Calculated properties

formula & symmetry & case & method & remark & result \\
\hline
Li4Ag9Te2 & P-3, no. 147 & - & DFT-r2SCAN & - & average volume per atom 21 Å3/atom \\
ZnAl2As2Te & Pmn21 & - & DFT-HSE06 & - & calculated smallest direct gap 2.00 eV \\
CsGaGe4Se10 & I-4, no. 82 & - & DFT-HSE06 & - & calculated E_gap 2.8 eV \\
Mg2SnSe4 & P2/m & interstitial Ag & r2SCAN+rVV10 & in a cell of 49 atoms, may include the filling of a band & E_bind (single Ag interstitial) 0.08 eV \\